First-principles data

At the r2SCAN+U level, Hf2V2O9 (Cmce) shows a shear modulus of 53 GPa and an E of 139 GPa. At the r²SCAN level, LiZn5N4 (P-42m) shows a current spin polarization P (majority minus minority) of 0.00 %, an ωp,min over all directions of 2.98 eV, a maximum directional plasma frequency ωp,max of 3.10 eV, a resistivity × mean free path (ρλ) of 18.7 10⁻¹⁶ Ω m², a best-axis ρλ product of 18.4 10⁻¹⁶ Ω m² and a ρλ along the worst axis of 19.2 10⁻¹⁶ Ω m². At the Eliashberg theory (on r2SCAN's linear response, with PBEsol's spin-orbit correction) level, NiSb3 (Im-3) (spin-orbit: if heavy) shows a Tc (isotropic Migdal–Eliashberg) of 0.4 K, an anisotropic Eliashberg Tc (r2SCAN, with any spin-orbit correction) of 0.5 K, an EPC constant λ of 0.44, an α²F-weighted log-average phonon energy from r2SCAN, including any correction for SOC of 12.2 meV, a Sommerfeld coefficient γ (r2SCAN, SOC-corrected where applicable) of 8.13 mJ/(mol K²) and a clean-limit London penetration depth (r2SCAN, with any spin-orbit correction) of 65 nm. At the r2SCAN+rVV10 level, Au2Sn (02-21) (P-3m1) shows a γ_surf of 0.74 J/m2. According to r²SCAN, dimolybdenum boride (Cmcm) (spin-orbit: if heavy) has an α²F-weighted log-average phonon energy from r2SCAN, including any correction for SOC of 28.2 meV, a clean-limit London penetration depth (r2SCAN, with any spin-orbit correction) of 43 nm, a coherence length ξ of the defect-free superconductor from r2SCAN, with any correction for spin-orbit interaction of 1351 nm and a r2SCAN λ⟨ω²⟩ with spin-orbit correction where applied of 465 meV². At the r²SCAN level, Ag3Zn3In (I4mm) shows a theoretical bandgap of 0.00 eV. At the Boltzmann equation in r2SCAN level, gallium antimonate (I41md) (temperature: 300) shows an average κL at 300 K (BTE, r2SCAN) of 24.79 W/m·K, a minimum principal component of κph(300 K) from the BTE at the r²SCAN level of 23.28 W/m·K, a max/min LTC anisotropy at 300 K (DFT-r2SCAN + BTE) of 1.20, a r2SCAN Boltzmann-equation mean phonon linewidth relative to frequency at 300 K of 1.04 % and a fraction of the phonon thermal conductivity carried by interband tunneling at 300 K (r2SCAN BTE) of 2.16 %. At the r2SCAN+U level, CuZnTiO4 (Imma) shows a bulk modulus B0 of 173 GPa. According to HSEsol, TlLuAu2Br6 (P1) has a theoretical min. direct gap of 3.84 eV, a theoretical Eg^SOC of 3.39 eV, a crystallographic density Dx of 6.01 g/cm^3 and an energy above the convex hull of competing phases of 62 meV per atom. At the r²SCAN level, K2Na2BeP2 (R-3m) shows an average volume per atom of 27.6 Å³ per atom. According to r2SCANh, of the electrons alone, at long wavelengths, ZnMo3O7 (R3) has a birefringence δ of 0.355 and a refractive index of 2.673. According to Boltzmann equation in the hybrid HSE06, CuPd3O4 (Pmna) (temperature: 300) (remark: without scattering by spins) has an average lattice thermal conductivity at 300 K from the Boltzmann transport equation (HSE06) of 74.21 W/m·K, a HSE06-BTE phonon thermal conductivity at 300 K, minimised over all directions of 67.41 W/m·K and a lattice thermal conductivity anisotropy ratio κ_max/κ_min at 300 K (BTE, HSE06) of 1.15. According to r²SCAN, Ti4NbC3N2 (R3m) (spin-orbit: if heavy) has an ωln of 35.8 meV, a clean-limit London penetration depth (r2SCAN, with any spin-orbit correction) of 46 nm, a coherence length ξ of the defect-free superconductor from r2SCAN, with any correction for spin-orbit interaction of 70 nm, a r2SCAN Fermi-surface spread of the superconducting gap Δk, including any spin-orbit correction of 38 % and a r2SCAN λ⟨ω²⟩ with spin-orbit correction where applied of 1283 meV². At the r²SCAN level, BaNi3O6 (C2/m) shows a net magnetization of 0.00 μ_B/atom. At the r²SCAN level, tangeite (CaCuVO4(OH)) (temperature: 300) (remark: without scattering by spins) shows a maximum directional lattice thermal conductivity at 300 K from the Boltzmann transport equation with r2SCAN of 2.75 W/m·K, a Tr(κL)/3 of the isotopically pure material at 300 K (BTE, r2SCAN functional) of 2.24 W/m·K, a κ_lat along the a axis at 300 K from the phonon Boltzmann equation in r2SCAN of 2.27 W/m·K, a lattice thermal conductivity along the b axis at 300 K (BTE, r2SCAN) of 2.75 W/m·K and a phonon thermal conductivity along the c axis at 300 K from r2SCAN Boltzmann transport calculations of 1.66 W/m·K. At the r2SCAN+U level, Tl2NiGeO6 (P21/c) shows an electron DOS mass of 0.19 m₀, a hole DOS mass of 3.70 m₀, a minimum interband spacing to the next-higher band over near-edge electron states of 2.31 eV, an effective electron mass mn* in the direction of lowest mass of 0.20 m₀, an effective electron mass mn* in the direction of largest mass of 0.20 m₀ and a splitting between the spin-up and spin-down conduction band minima of 0.00 eV.